W₃SeO₁₂ (space group C2) | DFT (PBEsol) | alloy formation enthalpy from the P6322 parent compounds SeO₃ and WO₃: 3.775 meV per atom